Within r²SCAN+rVV10, In3Se4 (No. 166) is found to have a mean atomic volume of 26.5 Å³ per atom.
K2SbAsF10 (P1) was studied in derived from HSE06, and from the study of self-trapping (r²SCAN+rVV10, with the carrier's self-interaction removed), with any spin-orbit correction, where its calculated energy gap, corrected for any spin-orbit coupling, minus the depth of the self-trapped hole (STH) state measured from the VBM equals 1.27 eV.
Within DFT (r2SCAN), beta-Ba3Ge4 (No. 136) is found to have a magnetic moment of 0.00 μ_B/atom.
Ba3Ti3O6(BO3)2 (No. 189) was studied in hybrid DFT (HSE06), where its calculated smallest direct gap equals 4.15 eV.